According to optB88-vdW//rev-vdW-DF2, PO* → O* + P* on Pt(111) (remark: the same calculation in rev-vdW-DF2 missed its lab check) has an activation barrier from the adsorbed reactant of 2.18 eV.
According to HSE06 (relaxed in HSE06), interstitial H in amorphous In2O3 (in cells of 150 atoms) (realization no. 1 of the 150-atom cell, electron chemical potential at the CBM, atomic reference ½H2) (remark: a learned potential made the glass; not checked against measurements; includes a lasting rearrangement of the glass) has a formation energy at the most stable site (charge -1, as a hydroxyl beside two trapped electrons) of -0.19 eV.
At the binary-encounter-Bethe (BEB) theory on G0W0 levels//ωB97X-D3(BJ) level, gaseous MoCl5(SMe2) (name: pentachloro(dimethyl sulfide)molybdenum) (remark: not checked against measurements) shows an electron-impact ionization rate coefficient (Maxwellian electrons, kT = 2 eV) of 8.3e-16 m³/s, an electron-impact ionization rate coefficient (Maxwellian electrons, kT = 3 eV) of 7.2e-15 m³/s, an electron-impact ionization rate coefficient (Maxwellian electrons, kT = 5 eV) of 4.8e-14 m³/s and an electron-impact ionization rate coefficient (Maxwellian electrons, kT = 10 eV) of 2.4e-13 m³/s.
According to DFT-r2SCAN, an In atom (bonded to 6 O at 2.09 to 2.40 Å) in amorphous 5:1:6 indium-gallium-zinc oxide (defect-free, melt-quenched sample 7) (remark: such values missed their lab check, which had only other elements; a learned potential made the glass) has a quadrupole coupling C_Q of ¹¹⁵In of -113 MHz and a field-gradient asymmetry η of 0.44.